Simulation summary

amorphous HfO2, interstitial Au, mean over sites | HSE06 hybrid DFT (remark: this method failed its lab check; a learned potential made the glass) | effective U for charge state +2 -0.48 eV | effective U for charge state +1 2.60 eV | effective U for charge state 0 -0.85 eV
a-Al–Hf–O (25 at.% Al, 12.5 at.% Hf and 62.5 at.% O), Ti atom occupying a Hf site, site-averaged | HSE06 hybrid DFT (remark: this method failed its lab check; a learned potential made the glass) | effective U for charge state -1 1.61 eV
a-Si–O (33.3 at.% Si and 66.7 at.% O), Se atom occupying an O site, site-averaged | HSE06 hybrid DFT (remark: this method failed its lab check; a learned potential made the glass; HSE06 spreads holes too much in silica) | effective U for charge state +1 1.45 eV | effective U for charge state 0 5.44 eV
a-Sn–O (33.3 at.% Sn and 66.7 at.% O), O self-interstitial, site-averaged | HSE06 hybrid DFT (remark: this method failed its lab check; a learned potential made the glass) | effective U for charge state 0 0.92 eV | effective U for charge state -1 -0.83 eV